{"compound": "wurtzite ZnO", "space_group": "P63mc", "system": "Mn-on-Zn substitution, charge +2, spin 3/2, about Cs symmetry, nucleus: Zn with 4 O at 1.93 to 2.15 Å, 3.27 Å from the atom with the most spin", "method": "HSE06", "remark": "the isotropic part lacks core polarization", "⁶⁷Zn isotropic hyperfine interaction A_iso [MHz]": 1.62, "⁶⁷Zn anisotropic hyperfine constant b (A∥ = a + 2b) [MHz]": 0.19}
{"compound": "InGaZnO4", "space_group": "P2/m", "system": "vacancy–Sn complex (V_In–Sn_In), Ga and Zn ordered in rows, charge -1, spin 1/2, on the In site with 6 O at a mean 2.19 Å and the In site with 6 O at a mean 2.19 Å, about C1 symmetry, nucleus: Zn with 5 O at 1.97 to 2.20 Å, 2.02 Å from the atom with the most spin", "method": "DD-PBE0 on HSE06 geometries", "remark": "the isotropic part lacks core polarization", "⁶⁷Zn isotropic hyperfine interaction A_iso [MHz]": -17.3, "⁶⁷Zn anisotropic hyperfine constant b (A∥ = a + 2b) [MHz]": 1.93}